Nb5Cr (space group Cmmm)
functional: SevenNet-l3i5 (machine-learned potential)
shear modulus (VRH average): 18.60 GPa
Young's modulus E in the Hill approximation: 53.84 GPa
polycrystalline Poisson's ratio ν (Hill average): 0.448
longitudinal wave speed cL in a polycrystal: 4.891 km/s
transverse wave speed cT in a polycrystalline solid: 1.508 km/s
θD^el: 197.1 K

Ag2HgSnS2Te2 (space group C2)
functional: MACE-MPA-0 (machine-learned potential)
θD^el: 142.5 K

KHBr2 (space group R-3m), on the lattice of KHCl2
functional: r2SCAN+D3(BJ)
remark: without LO-TO splitting
highest phonon wavenumber at q = 0 (without LO–TO splitting): 1129 1/cm

ZrRuTe (space group F-43m), +1.6% uniaxial strain along [111]
functional: N12
remark: without LO-TO splitting
highest phonon wavenumber at q = 0 (without LO–TO splitting): 223 1/cm

CoNiAgIr (space group Pmm2), on the lattice of CoNiAgCu
functional: r²SCAN
mean nearest-neighbour (NN) spacing: 2.528 Å
average distance from the Ir site to its 12 nearest neighbors: 2.608 Å

Na2SrSnCl6 (space group R3)
functional: PBEsol+D3
remark: doubtful: it relaxed to a cell whose proportions differ from the given one's by over 8%
bulk elastic modulus: 22 GPa

BaO2 (space group C2/m)
functional: r²SCAN
highest zone-center phonon frequency of the computed cell: 908.6 1/cm

RhCu (space group I41/amd)
functional: GGA-PBEsol
ρ(300 K): 21.6 μΩ cm

Ru4NiAu (space group P4/mmm)
functional: r²SCAN
DOS within ~0.2 eV of EF: 1.036 states/eV per atom
degree of spin polarisation around EF: -9.78 %
maximum local spin moment: 0.636 μ_B

InGa2N2As (space group Imm2)
functional: GGA-PBEsol
remark: without LO-TO splitting
highest phonon wavenumber at q = 0 (without LO–TO splitting): 644 1/cm

CsKNa2S2 (space group P4mm)
functional: PET-OMAD-S+D3(BJ) (machine-learned potential)
remark: without LO-TO splitting
highest phonon wavenumber at q = 0 (without LO–TO splitting): 239 1/cm

Si3GeSn2 (space group I-4m2), +1% biaxial strain in the (001) plane
functional: r2SCANh
calculated band gap: 0.77 eV

YNb3Al8 (space group R3m)
functional: MACE-MPA-0 (machine-learned potential)
stiffness matrix element C44: 83.05 GPa
polycrystalline Poisson's ratio ν (Hill average): 0.262
longitudinal wave speed cL in a polycrystal: 7.378 km/s
transverse wave speed cT in a polycrystalline solid: 4.189 km/s
θD^el: 539.5 K

PdNiInSn (space group F-43m)
functional: GGA-PBEsol
ρ(300 K): 30.8 μΩ cm

NaAlS2 (space group R3m)
functional: M11-L
conduction-band effective mass: 0.50 m_e

Cs4PdPtH4 (space group Cmmm)
functional: PET-OMat-S (machine-learned potential)
highest zone-center phonon frequency of the computed cell: 1891 1/cm
energy of mixing ΔE_mix (reference states: Cs2PdH2 and Cs2PtH2, both in space group I4/mmm): -0.817 meV per atom

MgTiN2 (space group R-3m)
functional: GGA-PBEsol
lowest ω_opt(Γ) (< 0 if imaginary): 47.26 1/cm
Tr(κL)/3 at room temperature: 9.355 W/m·K
κph(300 K) perpendicular to the c axis: 10.53 W/m·K
lattice thermal conductivity parallel to c (300 K): 7.008 W/m·K
isotopically pure lattice thermal conductivity κ_pure at room temperature, averaged over x, y and z: 9.529 W/m·K

SnHg4Se4Te (space group I-4m2)
functional: r2SCAN+SOC
remark: doubtful: it includes the strain energy of another functional's geometry
enthalpy of formation: -0.22 eV/atom

AuSn (space group P-6m2), on the lattice of AuAl
functional: GGA-PBEsol
lowest ω_opt(Γ) (< 0 if imaginary): 158.4 1/cm

PbCdTe2 (space group P3m1)
functional: HISS
calculated lowest direct bandgap: 1.680 eV

Ga5P3As2 (space group Imm2)
functional: PET-MAD-S 1.6+D3(BJ) (machine-learned potential)
shear modulus (VRH average): 46.25 GPa
Young's modulus E in the Hill approximation: 114.8 GPa
polycrystalline Poisson's ratio ν (Hill average): 0.241
hardness (Vickers, empirical estimate): 6.983 GPa
longitudinal wave speed cL in a polycrystal: 5.372 km/s
transverse wave speed cT in a polycrystalline solid: 3.136 km/s

FrYSe2 (space group R-3m)
functional: HSE
calculated lowest direct bandgap: 3.011 eV

tetragonal PbTiO3 (space group P4mm), +2% uniaxial strain along [100], other dimensions held
functional: GW (G₀W₀@PBEsol)
calculated band gap: 3.79 eV

In2S3 (space group I41md)
functional: PET-OMat-S (machine-learned potential)
Tr(κL)/3 at room temperature: 1.593 W/m·K
κph(300 K) perpendicular to the c axis: 1.582 W/m·K
lattice thermal conductivity parallel to c (300 K): 1.615 W/m·K
isotopically pure lattice thermal conductivity κ_pure at room temperature, averaged over x, y and z: 1.595 W/m·K

LiSrCuF6 (space group P312), +1.5% uniaxial strain along [1-100]
functional: GGA-PBEsol
lowest ω_opt(Γ) (< 0 if imaginary): 83.21 1/cm

Al4P3As (space group P-4m2), +1% biaxial strain in the (001) plane
functional: r²SCAN
a: 3.945 Å
unit cell dimension c: 10.93 Å
density: 2.692 g/cc
mean nearest-neighbour (NN) spacing: 2.393 Å
shortest P–neighbor distance in the first coordination shell: 2.385 Å
longest P–X distance (X = first-shell neighbor): 2.387 Å

RuPdAs (space group P4/nmm)
functional: HSE
calculated band gap: 0.00 eV

CaCu2SiP (space group I4mm)
functional: r²SCAN
density: 4.799 g/cc
mean nearest-neighbour (NN) spacing: 2.465 Å
a: 3.991 Å
unit cell dimension c: 9.829 Å
average distance from the Cu site to its 4 nearest neighbors: 2.389 Å

MgTl2SiSe4 (space group I-42m), +2% biaxial strain in the (001) plane, other dimensions held
functional: SCAN
strain energy per atom: 3.851 meV per atom
⟨σ∥⟩ (tension positive): 1.145 GPa

D022 TaAl3 (space group I4/mmm), +2.25% shear strain between [100] and [001]
functional: HSE
calculated band gap: 0.00 eV
experiment: unstrained TaAl3 (I4/mmm): band gap 0 eV (metallic, no gap)

Ti2TaW5 (space group C2/m), +3% biaxial strain in the (001) plane
functional: EAM (force field)
strain energy per atom: 34.46 meV per atom
⟨σ∥⟩ (tension positive): 10.62 GPa

LaCd2 (space group Fd-3m)
functional: r²SCAN
volume per atom: 26.1 Å3/atom